Computed values

Task: estimate the r2SCAN+rVV10 result for P42/mnm GeO2(110) on Pa-3 RuSe2(100).
Answer: work of separation 1.28 J m⁻², shortest nearest-neighbor distance across the interface 2.36 Å and interface dipole barrier 1.68 eV

Q: What does r2SCAN+rVV10 with HSE06 band edges give for PtTeSe on MoSeS (remark: this method failed a lab check: barrier for holes)?
A: The valence-band edge of MoSeS above that of PtTeSe is -0.624 eV.

Task: estimate the HSE06+SOC result for a GaAs/In0.4375Al0.5Ga0.0625As0.6875P0.3125 heterostructure (substrate: GaAs(001)).
Answer: conduction-band edge of In0.4375Al0.5Ga0.0625As0.6875P0.3125 above that of GaAs 0.237 eV, valence-band edge of GaAs above that of In0.4375Al0.5Ga0.0625As0.6875P0.3125 0.299 eV, computed energy gap of GaAs 1.30 eV and computed energy gap of In0.4375Al0.5Ga0.0625As0.6875P0.3125 1.84 eV

Task: estimate the r2SCAN result for Sc5Ge3 [P6_3/mcm].
Answer: net spin moment 0.00 μB per atom

Task: estimate the r2SCAN+rVV10 with HSE06 band edges result for R-3m Bi(0001) on Fd-3m C(111) (remark: this method failed a lab check: a barrier's change between two metals on one substrate).
Answer: Schottky barrier to the conduction band 4.18 eV and Schottky barrier to the valence band 1.13 eV

Q: What does r2SCAN give for Al2O3 with a Mg3Ti metal gate (remark: a learned potential made the glass)?
A: The workfunction of the detached gate metal is 3.41 eV.

Q: What does r2SCAN+rVV10 give for SrFI/ZrNBr bilayer?
A: The adhesion energy is 10.5 meV Å⁻², the separation between the two sheets is 3.68 Å and the interfacial dipole step ΔV is 0.0115 eV.

Task: estimate the r2SCAN+rVV10 with HSE06 band edges result for BaMoO4(001) (I4_1/a) with an Al2O3(100) (C2/m) overlayer.
Answer: valence-band edge of Al2O3 above that of BaMoO4 0.759 eV and conduction-band edge of Al2O3 above that of BaMoO4 1.87 eV

Task: estimate the r2SCAN+rVV10 result for MoSi2(001) (I4/mmm)/ZnS(110) (F-43m) (remark: this method failed a lab check: work of separation).
Answer: work of separation 1.16 J m⁻²

Q: What does r2SCAN+rVV10 with HSE06 band edges give for LiCl(110) with a Pb(001) overlayer?
A: The Schottky barrier to the conduction band is 3.84 eV.

Task: estimate the r2SCAN+rVV10 result for Sb2TeSe2(0001) (R3m)/MoTe2(0001) (P6_3/mmc), coincidence cell 2.
Answer: work of separation 0.290 J m⁻² and shortest nearest-neighbor distance across the interface 3.78 Å

Task: estimate the r2SCAN with HSE06 band edges result for Mg3Zr on amorphous HfO2 (remark: a learned potential made the glass; doubtful).
Answer: Schottky barrier to the valence band 4.59 eV